DD-PBE0 on HSE06 geometries gives the point defect v_Ge in zinc-blende Si0.5Ge0.5 [F-43m, cubic] (an ordered alloy, charge -3, spin 1/2, about C2v symmetry) (remark: a lower, rearranged state exists; the state is in doubt) a spin population summed over all Ge atoms of 0.39 electrons and a spin population summed over all Si atoms of 0.61 electrons.